Simulation summary

| compound | symmetry | functional | bulk modulus [GPa] |
|---|---|---|---|
| CuInSiSe4 | I-4 | DFT (PBEsol) | 38 |
| Ca2SnSb2 | Immm | MACE-MPA-0 (machine-learned potential) | 40 |
| BaMgAg2V2O8 | P-3, trigonal | PET-OMAD-S (machine-learned potential) | 90 |
| HfReB2 | Amm2, orthorhombic | DFT (PBEsol) | 281 |
| AgAlSiSe4 | I-4, tetragonal | DFT (PBEsol) | 38 |
| InGaSb2 | Pmc21 | DFT (PBEsol) | 46 |
| CsCuCdTe2 | Cmme | PET-OMat-S (machine-learned potential) | 13 |
| Zr2Fe2Al | Immm, orthorhombic | EAM (force field) | 137 |
| CdIn2SiAs3P | Cm, monoclinic | DFT (PBEsol) | 64 |
| Ag2GeSn | P4/mmm, tetragonal | DFT (PBEsol) | 87 |
| CaZnGa3 | I-4m2, tetragonal | DFT (PBEsol) | 64 |
| HfSiS4 | I41/amd | BEEF-vdW | 85 |
| CsRbH2Cl4 | I422 | PBEsol+D3(BJ) | 21 |
| Pb2Cd2SSe3 | Pm, monoclinic | DFT (PBEsol) | 64 |
| TaW3 | Immm | hybrid DFT (HSE06) | 298 |
| Ta2W2Ag | I4/mmm | DFT (PBEsol) | 222 |